We ran PBE on a Ru dopant on an Al site (RuAl) in A15 Mo₃Al (1 out of 8) and found that its substitution energy is 1.73 eV.
We ran SevenNet-l3i5 (machine-learned potential) on a Cd dopant on a Bi site (CdBi) in BiRuO₃ (space group R3c) (1 out of 6) and found that its substitution energy is -0.01 eV.
When a Ba dopant on a Ca site (BaCa) in CaPtSi₃ (space group I4mm) (1 out of 5) is calculated with r2SCAN, the substitution energy is 0.38 eV.
When a Ga dopant on a Ni site (GaNi) (next to 8 Fe and 4 Pt) in Fe₄CoPtNi₂ (space group P4/mmm) (1 out of 8) is calculated with r2SCAN (remark: doubtful: it includes the strain energy of another functional's geometry), the substitution energy is -0.33 eV.
We ran r2SCAN on a Se dopant on an O site (SeO) in NbO (space group Pm-3m) (1 out of 12) and found that its substitution energy is 6.10 eV.
We ran PBE+D3(BJ) on an As dopant on a Te site (AsTe) (next to 3 Mo) in ordered W₀.₅Mo₀.₅Se₁.₅Te₀.₅ (space group P3m1) (1 out of 6) and found that its substitution energy is 0.65 eV.
We ran PET-OMat-S (machine-learned potential) on a W dopant on a Mo site (WMo) in NbMoCN (space group R3m) (1 out of 7) and found that its substitution energy is 0.32 eV.
When a Fe dopant on a W site (FeW) in TaWS₄ (space group P-6m2) (1 out of 4) is calculated with PET-OMat-S (machine-learned potential) (remark: doubtful: it includes the strain energy of another functional's geometry), the substitution energy is 2.45 eV.
When a Li dopant on an Ag site (LiAg) (site 4 of 4) in Ag₉In₂Sn (space group P2/m) (1 out of 18) is calculated with PET-OMAD-S (machine-learned potential), the substitution energy is -0.77 eV.
We ran revPBE+D3(BJ) on an As dopant on a Se site (AsSe) (site 2 of 2) in gamma-GaSe (space group R3m) (1 out of 14) (remark: doubtful: it includes the strain energy of another functional's geometry) and found that its substitution energy is 1.43 eV.
We ran PBEsol on a Mn dopant on a Cr site (MnCr) in L21 CrCo₂Al (1 out of 8) and found that its substitution energy is -0.49 eV.
When a Sb dopant on a Ge site (SbGe) in Ge₃N₄ (space group I-43d) (1 out of 12) is calculated with PET-OMat-S (machine-learned potential), the substitution energy is 2.65 eV.